DFT results

amorphous InGaZnO4 with a low mass density of 5.53 g cm⁻³, In atom (neighbours O at 2.09, 2.15, 2.18, 2.20, 2.25 and 2.26 Å; nearest metal Ga at 2.79 Å; 4.91 Å from the defect) at an O vacancy with one H 2.4 Å away (charge 0; as H on metal; the missing O was bonded to 2 In and 1 Zn; the metals nearest to the vacant site are In at 1.9 Å, In at 2.3 Å, Zn at 2.4 Å, In at 3.2 Å and Zn at 3.3 Å); DFT (r2SCAN) (remark: a learned potential made the glass; this form is never the stable one in HSE06); integrated s spin density within the atom's PAW sphere 0.003 electrons; on-site p spin magnetisation within the PAW radius 0.000 electrons; d-projected spin population within the atomic PAW sphere 0.001 electrons
amorphous indium zinc oxide with an atomic In:Zn ratio of 2:1, In atom (bonded to 5 O and 1 H; to 6 O without the defect; 2.00 Å from the defect) at an O vacancy holding one H (charge -1; as H on metal; the missing O was bonded to 3 In; nearest metals In at 1.9 Å, In at 2.0 Å, In at 2.7 Å, Zn at 3.0 Å and Zn at 3.1 Å); HSE06 on r2SCAN geometries (remark: such values missed their lab check, which had only other elements; a learned potential made the glass; it may ionize in a larger cell; metals trap two of the electrons, and in HSE06 such forms are almost never as stable as charge +1); ¹¹⁵In NQCC (C_Q) -241 MHz
CoSi2 (space group Fm-3m, cubic), Pd impurity, rich limits set by the pure elements or spontaneous vacancies, ignoring other compounds; optB86b-vdW on r2SCAN geometries (remark: the same calculation in r2SCAN missed its lab check; this route is in doubt); activation energy for Si-vacancy-mediated diffusion at equilibrium under Co-rich conditions, referenced to the most stable site 2.91 eV; equilibrium activation energy Q for diffusion via Si vacancies in the Si-rich limit, measured from its lowest-energy site 4.92 eV
Nb (space group Im-3m, cubic), in tension along [111], other stresses relaxed; DFT (r2SCAN) (remark: not checked against measurements; approximate; only a few wavevectors were tested); Cauchy stress at the first lattice instability (elastic type) 25.9 GPa; tensile engineering strain at first instability 29.4 %
monoclinic ZrO2 (space group P21/c, monoclinic), La_Zr–Cl_O pair, charge -1, spin 1/2, on the O site with 3 Zr at a mean 2.09 Å, about C1 symmetry, nucleus: O with 4 Zr at 2.11 to 2.38 Å, 2.13 Å from the atom with the most spin; r2SCAN on HSE06 geometries (remark: the sign means little, as η is near 1); ¹⁷O NQCC 0.48 MHz
amorphous In-Zn oxide (In:Zn = 5:1), O atom (bonded to 4 In; 3.57 Å from the defect) at interstitial H (charge +1; as a hydroxyl; nearest metals In at 2.6 Å, In at 2.8 Å, In at 2.9 Å, In at 2.9 Å and In at 3.1 Å); DFT (r2SCAN) (remark: not checked against measurements; a learned potential made the glass; without the cell's charged background, about 0.2 eV higher per unit of positive charge; with the core hole its sign may differ); O 1s binding energy shift without final-state effects, relative to the O average in the defect-free film 0.18 eV; O 1s binding energy shift without final-state effects, relative to the same atom in the absence of the defect 0.04 eV
uncovered (0001) face of ruthenium, band of the skeletal bend at CH bonded to two C and Ru (mixed with the bend of CH bonded to two C and Ru; skeletal bend at Ru bonded to two C and 9 Ru; the higher in wavenumber of 2 such; one mode per cell) at the reacting site before the step C5H5* + H* → CpH (earlier: CpH dissociates at a bond to H), 1.0 nm² cell; r2SCAN+rVV10 (remark: not checked against measurements); IR intensity per cell with the field normal to the surface 0.1 km/mol
TaSi2 (space group P6222, hexagonal); RPBE on rescaled r2SCAN geometries (remark: not checked against measurements); bulk Sharvin conductance per unit area in the [1-210] direction at room temperature 0.370 ×10¹⁵ S/m²
anatase TiO2:Mg,Sb (1 Mg and 2 Sb at Ti sites, 16-formula-unit cell), lowest arrangement found, stress-free, space group C2, the ideal anatase cell's axes a ≤ b; PBEsol on r2SCAN+rVV10 geometries (remark: not checked against measurements); mean Born effective charge Z*_aa of Mg 2.49 e; average Z*_bb(Mg) 2.49 e; ⟨Z*_cc⟩ of Mg 2.33 e; mean Born effective charge Z*_aa of O -2.92 e; average Z*_bb(O) -2.92 e; ⟨Z*_cc⟩ of O -2.61 e
CH2CH2I adsorbed on Ir(111) precovered with 3.1 acac per nm², 1.61 nm² cell, acac: acetylacetonate; optB88-vdW//rev-vdW-DF2 (remark: the same calculation in rev-vdW-DF2 missed its lab check on clean surfaces; the layer rearranges into a higher form than its reference, and a lower one may exist; an adsorbed state may be short-lived; the layer has a lower arrangement that the search missed; the search may have missed a lower arrangement of the layer; the clean surface's cell may differ in width); E_ads − E_ads(clean surface), positive if weaker 0.72 eV
Si dangling bond (backed by three O) with added NH2 near the interface of SiO2 on Si0.75Ge0.25(110) strained to Si, 4.3 Å into the amorphous SiO2 from interface 2; hybrid DFT (HSE06) (remark: one site in one model); net spin moment, q = 0 0.00 μB
quartz (SiO2) (space group P3221, trigonal), Na_i–Ge_Si pair, net spin 1 μB at charge 0 and 0 μB at charge -1, in a metastable form at charge -1; hybrid DFT (HSE06) (remark: one charge is never the lowest (negative U)); (0/1−) defect level above the top of the valence band 5.44 eV; (0/1−) defect level below the bottom of the conduction band 2.38 eV
wurtzite InN (space group P63mc), B on In's site, charge +1, 1 unpaired electron, B relaxed off the site, no free-carrier scattering, 1e20 defects/cm³; r2SCAN + T-matrix and Boltzmann transport (remark: this method missed its lab check on dopants that give free carriers; the defect's scattering is probably a little low; leaves out scattering by the defect's spin or reorientation); avg. phonon-defect relaxation rate 1/τ_def (f = 0.5 THz) 0.052 ns⁻¹; avg. phonon-defect relaxation rate 1/τ_def (f = 1 THz) 0.81 ns⁻¹; avg. phonon-defect relaxation rate 1/τ_def (f = 1.5 THz) 4.4 ns⁻¹; avg. phonon-defect relaxation rate 1/τ_def (f = 2 THz) 18 ns⁻¹; avg. phonon-defect relaxation rate 1/τ_def (f = 3 THz) 67 ns⁻¹; avg. phonon-defect relaxation rate 1/τ_def (f = 4 THz) 77 ns⁻¹
the first intermediate in the aqueous cleavage of the Ge-O bond of Ge(OH)-OGeOH (a cluster model of GeO) by F⁻, 3 further explicit waters, etchant at 1 mol/L, associative path; at this point: adduct; ωB97M-V/SMD//B3LYP-D4; Wiberg bond index of the Ge–O bond to the leaving group 0.72; q_IAO(central Ge) 0.81 e; leaving O atom charge (IAO) -0.93 e
H-passivated Si(100)-(2×1), each dimer atom bonded to one H, reaction Si-H* + VOCl3 → Si-VOCl2* + HCl (ligand exchange on a hydrogen-ended surface), 1.18 nm² cell; transition-state theory on HSE06-D3(BJ)//r2SCAN+rVV10 (remark: not checked against measurements); log10[k(300 °C)/s⁻¹], starting from the adsorbed state 2.2; log10[k(400 °C)/s⁻¹], starting from the adsorbed state 3.8
o-Hf0.5Zr0.5O2(100) on a-SiO2, Si atom (bonded to 4 O at 1.58 to 1.69 Å; 3.2 Å from the defect's centre; 1.0 Å into the amorphous SiO2 from the interface) at an O vacancy with added Cl (charge +3; 0.5 Å into the amorphous SiO2 from the interface) in a stack; HSE06 ΔSCF (remark: atoms' shifts narrowly missed their lab check; one small model of the interface; the alloy is an ordered stand-in; the frozen core made Si's shifts 12% too large in test molecules); Si 2p core-level shift relative to the same atom in the defect-free structure 1.20 eV
amorphous In-Ga-Zn oxide (In:Ga:Zn = 1:1:2), O atom (bonded to 2 In and 2 Ga at 1.91 to 2.42 Å), defect-free, quenched sample 7; DFT (r2SCAN) (remark: such values missed their lab check; a learned potential made the glass; the sign means little, as η is near 1); ¹⁷O C_Q 2.96 MHz; EFG asymmetry parameter η 0.92
amorphous indium gallium oxide with an atomic In:Ga ratio of 1:5, O atom (bonded to 3 Ga; 3.65 Å from the defect) at an O vacancy holding one H (charge -1; as H on metal; the missing O was bonded to 3 Ga; nearest metals Ga at 1.8 Å, Ga at 1.8 Å, Ga at 2.0 Å, Ga at 3.3 Å and Ga at 3.6 Å); DFT (r2SCAN) (remark: not checked against measurements; a learned potential made the glass; metals trap two of the electrons, and in HSE06 such forms are almost never as stable as charge +1; without the cell's charged background, about 0.2 eV higher per unit of positive charge; with the core hole its sign may differ); O 1s binding energy shift without final-state effects, relative to the O average in the defect-free film 0.24 eV; O 1s binding energy shift without final-state effects, relative to the same atom in the absence of the defect 0.06 eV
4H-SiC substrate with its polar faces covered by nitrided SiO2, C atom (bonded to 1 H at 1.11 Å and 3 Si at 1.87 to 1.93 Å; bonded to the added H; 0.9 Å into the 4H-SiC from the interface at the Si face (0001) of 4H-SiC) at interstitial H (charge +1; 2.0 Å into the 4H-SiC from the interface at the Si face (0001) of 4H-SiC) in a stack; HSE06 ΔSCF (remark: atoms' shifts narrowly missed their lab check; one small model of the interface); C 1s core-level shift relative to the same atom in the defect-free structure 0.85 eV
4H-SiC, H_i–P_C pair, on the quasi-cubic site of C, net spin 1 μB at charge +1 and 0 μB at charge 0, in a metastable form at charge +1; hybrid DFT (HSE06) (remark: one charge is never the lowest (negative U); such barriers missed their lab check, and real ones can be far lower); electron capture barrier E_b (classical, CCD, initial charge state q = +1) 1.23 eV; electron capture barrier from Marcus theory (initial charge state +1) 1.85 eV; classical hole capture barrier at charge 0 from the configuration coordinate diagram 0.00 eV; hole capture barrier from Marcus theory (initial charge state 0) 0.01 eV
wurtzite BeO, B_Be defect, net spin 0 μB at charge -3 and 1 μB at charge -4, in a metastable form at charge -4; DFT (r2SCAN) (remark: the same atoms are lower as another defect; an unsure charge correction; such values missed their lab check); E(q = -3, R_eq of q = -4) − E(q = -3, R_eq of q = -3) 2.19 eV; E(q = -4, R_eq of q = -3) − E(q = -4, R_eq of q = -4) 1.80 eV
HfZrO4 (space group Pc, monoclinic), Sc_Hf–Al_Hf pair, polar orthorhombic phase, Hf and Zr in alternate (001) planes, charge -1, spin 1/2, about C1 symmetry, nucleus: Hf with 7 O at 2.03 to 2.31 Å, 4.81 Å from the atom with the most spin; hybrid DFT (HSE06) (remark: this charge is never the stable one; the isotropic part lacks core polarization); ¹⁷⁷Hf principal hyperfine coupling constant (smallest in magnitude) 2.13 MHz; hafnium-177 hyperfine interaction tensor eigenvalue with the middle absolute value 2.14 MHz; ¹⁷⁷Hf principal hyperfine coupling constant (largest in magnitude) 3.53 MHz
rutile TiO2 (space group P42/mnm, tetragonal), Tc_Ti defect, charge +2, spin 1/2, about C2 symmetry, nucleus: O with 3 Ti at 1.90 to 2.04 Å, 3.57 Å from the atom with the most spin, mean of 2 alike; DD-PBE0 on HSE06 geometries; ¹⁷O isotropic hyperfine coupling constant -0.03 MHz; anisotropic ¹⁷O hyperfine coupling constant b (A∥ = a + 2b) -0.66 MHz; local spin population from Voronoi analysis 0.002 electrons
bilayer of SnSSe (Se-Sn-S from the bottom) on SnSSe (S-Sn-Se from the bottom) in AbC AcB stacking, sites lettered from the bottom, anions in capitals; rev-vdW-DF2 (remark: not checked against measurements); energy of the valence band top measured from the vacuum level above -6.434 eV; conduction-band minimum (CBM) measured from the upper-surface vacuum level -5.737 eV
amorphous indium gallium oxide with an atomic In:Ga ratio of 1:2, Ga atom (bonded to 4 O; 3.82 Å from the defect) at an O vacancy holding one H (charge -1; as H on metal; the missing O was bonded to 1 In and 2 Ga; nearest metals Ga at 1.6 Å, In at 1.7 Å, Ga at 2.1 Å, Ga at 3.2 Å and Ga at 3.8 Å); LAK on r2SCAN geometries (remark: such values missed their lab check; a learned potential made the glass; metals trap two of the electrons, and in HSE06 such forms are almost never as stable as charge +1); ⁷¹Ga quadrupolar coupling constant C_Q -10.0 MHz
a-InGaZnO (In:Ga:Zn = 1:3:6), O atom (bonded to 1 Ga and 3 Zn; 2.83 Å from the defect) at interstitial H (charge +1; as a hydroxyl; nearest metals Zn at 2.2 Å, Zn at 2.4 Å, Ga at 2.4 Å, In at 2.7 Å and Zn at 2.8 Å); HSE06 on r2SCAN geometries (remark: such values missed their lab check; a learned potential made the glass); ¹⁷O C_Q -2.74 MHz
additional tin atom in the amorphous Si2N2O matrix, charge 0, mean over cells; DFT (r2SCAN) (remark: not checked against measurements; a learned potential made the glass; the guest binds to a flaw of the glass in some cells; an electronic state is unsure); effective migration barrier over 10 Å, measured from the lowest site 4.44 eV
the gas-phase protolysis GaF3 + CH3OH → Ga(CH3O)F2 + HF; ωB97X-D3(BJ); change in entropy from reactants to products at 298 K and 1 bar -3.1 J/(mol K)
bilayer of a-HfO2 on top of a-Al2O3, O atom (bonded to 3 Al at 1.79 to 1.91 Å; 2.5 Å from the defect's centre; 2.8 Å into the amorphous Al2O3 from the interface) at an O vacancy (charge 0; 3.1 Å into the amorphous Al2O3 from the interface) in a stack; r2SCAN ΔSCF on HSE06 geometries (remark: atoms' shifts narrowly missed their lab check; one small model of the interface); O 1s core-level shift relative to the same atom in the defect-free structure 0.07 eV
initially clean α-MoO3(010) surface after adsorption of 3.1 HBr molecules per nm², removal of one surface atom as H2O(g), 1.29 nm² cell; RPBE//r2SCAN+rVV10 (remark: not checked against measurements; a rebuilt layer, which a real surface needn't reach; an upper bound; the slab may be too thin); lowest removal energy found among the sites, with any ligands supplied by the surface 0.47 eV
unpassivated β-Ga2O3 (010) surface, etch step *GaCl2 + HCl(g) → *GaCl2-Cl + H (on 1 O), where Cl is shared with Ga (HCl splitting its H-Cl bond; once the site has reacted with 2 HCl), 1.37 nm² cell; r2SCAN+rVV10 (remark: the surface is metastable, as it has a lower form); E_HOMO (slab, before reaction, vs. vacuum) -6.51 eV; E_LUMO (slab, before reaction, vs. vacuum) -4.61 eV
a-InGaZnO (In:Ga:Zn = 1:1:4), O atom (bonded to 1 In and 3 Zn; to 2 In and 2 Zn without the defect; 3.28 Å from the defect) at an O vacancy (charge +2; the missing O was bonded to 2 In and 2 Zn; nearest metals Zn at 2.2 Å, Zn at 2.2 Å, Ga at 2.7 Å, In at 2.8 Å and In at 2.9 Å); HSE06 on r2SCAN geometries (remark: such values missed their lab check; a learned potential made the glass); ¹⁷O C_Q -3.58 MHz